First-principles data

La2GaAl2Ge (lanthanum gallium aluminum germanide) (#38)
functional: r²SCAN
density of states within about 0.4 eV of the Fermi level: 0.431 states/eV per atom

CdSnBiSb (cadmium tin bismuth antimonide) (#8)
functional: HISS
density of states within about 0.4 eV of the Fermi level: 0.185 states/eV per atom

CaAu2Si2 (calcium gold silicide) (#69)
functional: HSEsol
density of states within about 0.4 eV of the Fermi level: 0.239 states/eV per atom

Au5InF8 (gold indium fluoride) (#82), same cell size and shape as Ag5InF8
functional: GGA-PBEsol
density of states within about 0.4 eV of the Fermi level: 0.414 states/eV per atom

La2AgF8 (lanthanum silver fluoride) (#12)
functional: HSE
density of states within about 0.4 eV of the Fermi level: 0.240 states/eV per atom

Pd3RuSi8 (palladium ruthenium silicide) (#221)
functional: GGA-PBEsol
remark: doubtful
density of states within about 0.4 eV of the Fermi level: 0.234 states/eV per atom

NbV2Al3 (C2/m)
functional: r2SCAN+SOC
density of states within about 0.4 eV of the Fermi level: 0.616 states/eV per atom
energy of mixing from VAl and NbAl in the Cmmm structure: 5.163 meV/atom

Si4 Ta3 Te4 Zr1 (#107), (001)-plane biaxial strain: +1.2%
functional: r2SCAN+D3(BJ)
density of states within about 0.4 eV of the Fermi level: 0.356 states/eV per atom
energy relative to the unstrained cell: 4.088 meV/atom
mean in-plane stress, positive in tension: 2.510 GPa